Calculated properties

With transition-state theory on r²SCAN+rVV10, we obtain for MoCl5 adsorbed on a full inhibitor layer of bis(dimethylamino)dimethylsilane (bound by SiMe2(NMe2)2 + 2 H* → SiC4H13N* + C2H7N; 2.0 per nm²) on a-WO3 surface (4.1 OH nm⁻²) representing the native oxide of tungsten (1.46 nm² surface unit cell, gas-phase pressure of 10 Pa) (remark: not checked against measurements; one patch of a glass that a learned potential made; other bonds change too; with estimated vibrations) a log10 of the equilibrium fractional coverage of the molecular (non-dissociated) precursor state at 400 °C, ignoring its reactions of -8.4.
Calculations on the reaction C4H7O2* + H* → nPrCOOH at a full inhibitor layer of butanoic acid (bound by nPrCOOH + OH* → C4H7O2* + H2O; 4.5 per nm²) on non-crystalline Al2O3 with 7.2 surface OH groups per square nanometer (in-plane cell area 1.11 nm²) with r²SCAN+rVV10 (remark: this method missed its lab check on layers' densities and losses; one patch of a glass that a learned potential made; other bonds change too; the slab has a lower form) yield a reaction energy ΔE, products fully separated of 2.39 eV and a by-product desorption energy of 1.40 eV.
With r²SCAN+rVV10, we obtain for Mg-Ti co-doped h-BN-like Al0.67Sc0.33N (8.33% Mg, 8.33% Ti of cation sites), constrained to be planar (σ = 0, single SQS configuration, Al24Sc16Ti4Mg4N48) a unit-cell volume per cation site of 22.41 Å³ and a c/a lattice parameter ratio of 1.243.
With optB88-vdW//r²SCAN+rVV10, we obtain for the reaction OH* + Hacac → acac* + H2O (Hacac = acetylacetone (enol)) on β-Si3N4(0001) surface terminated with 6.0 OH nm⁻² and 6.0 NH nm⁻² (in-plane cell area 1.50 nm²) (remark: r2SCAN+rVV10 missed its lab check on barriers; the slab has a lower form) a reaction barrier from the adsorbed state of 2.11 eV and an apparent barrier (transition state vs. separated reactants) of 1.22 eV.
With r²SCAN, we obtain for an O atom (bonded to 1 In and 2 Ga; 2.77 Å from the defect) at an O vacancy holding one H (charge -1; as H on metal; the missing O was bonded to 1 In, 1 Ga and 2 Zn; nearest metals Zn at 1.8 Å, In at 2.0 Å, Ga at 2.2 Å, Zn at 2.3 Å and In at 3.4 Å) in a-InGaZnO4 cooled at a rate of 270 × 10¹² K/s (remark: such values missed their lab check; a learned potential made the glass; it may ionize in a larger cell; metals trap two of the electrons, and in HSE06 such forms are almost never as stable as charge +1; includes a lasting rearrangement of the glass) a C_Q(¹⁷O) of 5.61 MHz and an electric-field-gradient (EFG) asymmetry η of 0.59.
With r²SCAN, we obtain for ZrO2 (polar orthorhombic Pca2₁) doped with Sr on 3.12% of the cation sublattice and charge-balanced by vacancies on 1.56% of O sites (one Zr31SrO63 quasi-random supercell as a single-domain (001) film, equibiaxial strain of -3%, Voigt axes set with 1 on the long axis and 3 on the polarization vector counted from the fluorite structure) (remark: not checked against measurements) a C44 of 88 GPa, a C55 of 93 GPa and a C66 of 134 GPa.
With r²SCAN-D4//ωB97X-D3(BJ), we obtain for gaseous SeO3 (name: selenium trioxide) (remark: this method's mean absolute error is over its lab check's limit) a vertical ionization energy of 12.35 eV and an EA (adiabatic) of 3.29 eV.
With LDA + Landauer transport, we obtain for the hcp Ru (10-12)[1-210] symmetrical tilt grain boundary containing Co (substitutional at Ru site, 1.46 solute atoms/nm²) (remark: the same calculation in r2SCAN missed its lab check on pure metals' clean boundaries; what a magnetic solute adds depends strongly on the functional; the functionals differ on the solute's moment; may not be converged; its magnetic state is unsure) a RA of the spin-up channel alone of 1.05 fΩ m² and a specific resistance, ↓ spin channel only of 1.05 fΩ m².
Calculations on H on N's site in wurtzite GaN [P63mc] (neutral, H relaxed off the site, like an interstitial beside a vacancy, averaged over directions) with HSE06 (partly with r²SCAN force constants) + T-matrix and Boltzmann transport (remark: the same calculation in r2SCAN missed its lab check; from a small supercell, whose images affect the defect strongly) yield a lattice thermal conductivity at 300 K for a defect concentration of 1 × 10¹⁷ cm⁻³ of 238 W/m-K, a κ_lat(300 K) at a defect concentration of 1×10¹⁸ cm⁻³ of 230 W/m-K, a κph (T = 300 K, n_def = 1 × 10¹⁹ cm⁻³) of 184 W/m-K and a κL at 300 K with 1 × 10²⁰ defects/cm³ of 84.4 W/m-K.
With r²SCAN, we obtain for substitutional Ru on the Mo site at the maximum of the generalized stacking fault energy (GSFE) curve for 1/2[11-1] slip on the (112) plane in cubic Mo [Im-3m, No. 229] (remark: not checked against measurements) an E_seg at the site nearest the fault plane, negative for binding of -0.683 eV.
With HSE06 on r²SCAN+rVV10 geometries, we obtain for TiO2 (anatase, 16 f.u.) with Ti partially replaced by 1 Mg and 2 Ta (lowest-energy config. found, stress = 0, SG P-4m2) (remark: not checked against measurements) a theoretical band-gap energy of 3.74 eV.
With scalar-relativistic Hartree-Fock, we obtain for the Si–Co pair (neutral atoms, isolated) (lowest-energy state found, separate α and β spatial orbitals) (remark: unlike r2SCAN's) a number of spin-up minus spin-down electrons with the atoms 0.9 Å apart of 3, a number of spin-up minus spin-down electrons with the atoms 1.1 Å apart of 3, a number of spin-up minus spin-down electrons with the atoms 1.2 Å apart of 3, a number of spin-up minus spin-down electrons with the atoms 1.3 Å apart of 3, a number of spin-up minus spin-down electrons with the atoms 1.4 Å apart of 3 and a number of spin-up minus spin-down electrons with the atoms 1.5 Å apart of 3.
With DD-r²SCAN, we obtain for substitutional Br on the O site in m-HfO2 (at the O site with 3 Hf neighbors (average distance 2.08 Å), spin moment 0 μB in the +5 charge state and 1 μB in the +4 charge state) (remark: it has rearranged away from the named sites; a lower electronic state was found; one charge is never the lowest (negative U); an unsure charge correction; such barriers missed their lab check, and real ones can be far lower) a nonradiative electron capture barrier in the Marcus approximation, charge state +5 before capture of 1.80 eV.
Calculations on InAs:Te (F-43m, N_Te = 5.6×10²⁰ cm⁻³, 3.12% of As sites) (neutral dopants in a periodic supercell, lattice constants fixed at the undoped r2SCAN+rVV10 values, without SOC) with LAK on r²SCAN geometries (remark: not checked against measurements; the sampled k-points may miss some valleys) yield an EF − E_CBM of 1.163 eV.
With RPBE-D3//r²SCAN+rVV10, we obtain for HfCl4 adsorbed on α-quartz SiO2(0001) with 9.7 × 10¹⁴ geminal silanols per cm² (undissociated, 0.70 molecules/nm²) (remark: the same calculation in r2SCAN+rVV10 missed its lab check) an E_ads (negative for stable adsorption) of -0.69 eV.
Calculations on the reaction SiH4 → SiH3* + H* (opening one of the surface's Si-Si bonds) on Si(100)-(2×1), with one H on each dimer atom (1.18 nm² cell) with ωB97M-V//r²SCAN+rVV10 with a CCSD(T) cluster correction (remark: not checked against measurements) yield a reaction energy with the products still adsorbed, referenced to the separated reactants of -0.25 eV.